First-principles data

Within DFT-PBEsol, tetragonal AlNiRuTi in P4mm, #99 is found to have a ΔE_f of -0.67 eV per atom. Within PET-OMAD-S (machine-learned potential), trigonal AgIr2Y3 in P-3m1, #164 is found to have a ΔE_f of -0.65 eV per atom. Within PET-OMAD-S (machine-learned potential), LuCuS2 in P3m1 is found to have a ΔE_f of -1.30 eV per atom. Within PET-MAD-S 1.6 (machine-learned potential), hexagonal C2NbTa in P-6m2, #187 is found to have a ΔE_f of -0.61 eV per atom. trigonal CdMgSe2 in P3m1, #156 was studied in DFT-PBEsol, where its ΔE_f equals -0.88 eV per atom. Within DFT (LDA), tetragonal NiRuSi2Zr in I-4m2, #119 is found to have a ΔE_f of -0.84 eV per atom. Within PET-OMAD-S (machine-learned potential), cubic H8Nb3Ti in Pm-3m, #221 is found to have a ΔE_f of -0.40 eV per atom. Within revPBE, cubic NbW in Pm-3m, #221 is found to have a ΔE_f of -0.04 eV per atom.